Formula & System & Method & Remark & Result \\
\hline
bare Mo(110) & one impact of a neutral 25 eV F atom, incident along the normal, aimed at a point 0.1 Å from the highest Mo atom, on a line that passes 0.10 Å from Mo at the top and 1.47 Å from Mo 2.1 Å below the top, slab at 0 K, depths below the host's highest atom, negative above it & r2SCAN molecular dynamics & one trajectory, not a mean & kinetic energy of the impinging particle at a simulation time of 0.5 fs 27.26 eV; kinetic energy of the impinging particle at a simulation time of 4.3 fs 28.66 eV; kinetic energy of the impinging particle at a simulation time of 7.9 fs 29.24 eV; kinetic energy of the impinging particle at a simulation time of 12.8 fs 1.92 eV; kinetic energy of the impinging particle at a simulation time of 19.7 fs 15.48 eV; kinetic energy of the impinging particle at a simulation time of 24.8 fs 14.48 eV \\
p(2×2) asymmetric-dimer model of clean Si(100) & one impact of a neutral 25 eV Ar atom, incident along the normal, aimed at a point 0.1 Å from the middle of the widest gap between the top atoms, on a line that passes 2.00 Å from Si 1.4 Å below the top and 0.10 Å from Si 2.7 Å below the top, slab at 0 K, depths below the host's highest atom, negative above it & r2SCAN molecular dynamics & one trajectory, not a mean & kinetic energy of the impinging particle at a simulation time of 36 fs 7.10 eV; kinetic energy of the impinging particle at a simulation time of 50.5 fs 0.51 eV; kinetic energy of the impinging particle at a simulation time of 214.5 fs 0.09 eV; kinetic energy of the impinging particle at a simulation time of 382.5 fs 0.16 eV; kinetic energy of the impinging particle at a simulation time of 547.5 fs 0.58 eV; kinetic energy of the impinging particle at a simulation time of 682.5 fs 0.81 eV \\
bare Pt(111) & one impact of a neutral 6.8 eV Xe atom, incident at 45° from the normal, on a line that passes 1.37 Å from Pt at the top and 0.74 Å from Pt at the top, slab at 0 K, depths below the host's highest atom, negative above it & r2SCAN molecular dynamics & one trajectory, not a mean & kinetic energy of the impinging particle at a simulation time of 113.1 fs 3.69 eV; kinetic energy of the impinging particle at a simulation time of 136.5 fs 3.50 eV; kinetic energy of the impinging particle at a simulation time of 191 fs 4.17 eV; kinetic energy of the impinging particle at a simulation time of 243.1 fs 4.24 eV; kinetic energy of the impinging particle at a simulation time of 295.3 fs 4.20 eV; kinetic energy of the impinging particle at a simulation time of 347.7 fs 4.16 eV \\
bare W(100) & one impact of a neutral 15 eV He atom, incident along the normal, on a line that passes 1.63 Å from W at the top and 1.06 Å from W 1.5 Å below the top, slab at 0 K, depths below the host's highest atom, negative above it & r2SCAN molecular dynamics & one trajectory, not a mean & kinetic energy of the impinging particle at a simulation time of 116.9 fs 5.88 eV \\
pristine (-111) facet of m-HfO2 & one impact of a neutral 25 eV H atom, incident along the normal, aimed at a point 0.1 Å from the highest Hf atom, on a line that passes 1.69 Å from O at the top and 0.10 Å from Hf 0.9 Å below the top, slab at 0 K, depths below the host's highest atom, negative above it & r2SCAN molecular dynamics & one trajectory, not a mean & kinetic energy of the impinging particle at a simulation time of 0.1 fs 25.03 eV; kinetic energy of the impinging particle at a simulation time of 1 fs 25.08 eV; kinetic energy of the impinging particle at a simulation time of 1.9 fs 25.17 eV; kinetic energy of the impinging particle at a simulation time of 2.9 fs 24.87 eV; kinetic energy of the impinging particle at a simulation time of 3.8 fs 18.93 eV; kinetic energy of the impinging particle at a simulation time of 4.7 fs 0.68 eV \\